{"compound": "diarsenic triselenide", "space_group": "C2/m", "system": "O incorporated on the Se sublattice, 4i Wyckoff site, 3 As neighbours, mean distance 2.64 Å", "method": "DD-RSH-CAM", "remark": "a lower state may be missing; a charge may not be stable; this method missed its lab check", "highest stable charge state [e]": 0.00, "lowest stable net charge [e]": -2}
{"compound": "cristobalite-like germanium(IV) selenide", "space_group": "I-42d", "system": "La incorporated on the Ge sublattice", "method": "DD-RSH-CAM", "remark": "this method missed its lab check", "highest stable charge state [e]": 1, "lowest stable net charge [e]": -1}
{"compound": "c-boron monoarsenide", "system": "W incorporated on the B sublattice", "method": "HSE06", "highest stable charge state [e]": 1, "lowest stable net charge [e]": -1}
{"compound": "wurtzite AlN", "space_group": "P63mc", "system": "Si on Al's site", "method": "r2SCAN with HSE06 band edges", "remark": "this method missed its lab check", "highest stable charge state [e]": 1, "lowest stable net charge [e]": 0.00}
{"compound": "wurtzite beryllium monoxide", "system": "C incorporated on the Be sublattice", "method": "HSE06", "remark": "a further charge may be stable", "highest stable charge state [e]": 2, "lowest stable net charge [e]": -4}
{"compound": "rutile titanium(IV) oxide", "system": "Cr incorporated on the Ti sublattice", "method": "HSE06", "remark": "this method missed its lab check", "highest stable charge state [e]": 2, "lowest stable net charge [e]": -2}
{"compound": "trigonal tellurium", "system": "Ni interstitial defect", "method": "r2SCAN+rVV10 with HSE06 band edges", "remark": "a lower state may be missing; a further charge may be stable; this method missed its lab check", "highest stable charge state [e]": 1, "lowest stable net charge [e]": 0.00}
{"compound": "B20 ruthenium monosilicide", "system": "Fe interstitial defect", "method": "r2SCAN with HSE06 band edges", "remark": "a lower state may be missing; a further charge may be stable; this method missed its lab check", "highest stable charge state [e]": 2}
{"compound": "3R-moly disulfide", "space_group": "R3m", "system": "Ru incorporated on the Mo sublattice", "method": "r2SCAN+rVV10 with HSE06 band edges", "remark": "a charge may not be stable", "highest stable charge state [e]": 2}
{"compound": "CuAu-I Ga0.5Al0.5As", "system": "Hf incorporated on the Ga sublattice, ordered alloy", "method": "r2SCAN with HSE06 band edges", "remark": "this method missed its lab check", "highest stable charge state [e]": 1, "lowest stable net charge [e]": 0.00}
{"compound": "corundum (aluminum(III) oxide)", "system": "Br incorporated on the O sublattice", "method": "DD-RSH-CAM", "remark": "a further charge may be stable; a lower state may be missing; the carriers may be the host's own; a charge may not be stable; this method missed its lab check", "highest stable charge state [e]": 3}
{"compound": "C", "space_group": "Fd-3m", "system": "Y on C's site", "method": "HSE06", "remark": "a charge may not be stable; not checked against measurements", "highest stable charge state [e]": 2}
{"compound": "zinc-blende indium monophosphide", "space_group": "F-43m", "system": "As interstitial defect", "method": "r2SCAN+rVV10 with HSE06 band edges", "remark": "a lower state may be missing; a charge may not be stable; a further charge may be stable", "highest stable charge state [e]": 3}
{"compound": "zinc-blende Ge0.5Si0.5", "system": "Ni incorporated on the Ge sublattice", "method": "HSE06", "remark": "a further charge may be stable; this method missed its lab check", "highest stable charge state [e]": 0.00}
{"compound": "zinc telluride", "space_group": "F-43m", "system": "Cr incorporated on the Zn sublattice", "method": "r2SCAN+rVV10 with HSE06 band edges", "remark": "a further charge may be stable; this method missed its lab check", "highest stable charge state [e]": 1, "lowest stable net charge [e]": -1}
{"compound": "monoclinic zirconium(IV) oxide", "system": "S incorporated on the O sublattice, 4e site, 3 Zr + 1 O neighbors, mean distance 2.21 Å", "method": "DD-RSH-CAM", "remark": "a further charge may be stable", "highest stable charge state [e]": 6, "lowest stable net charge [e]": -2}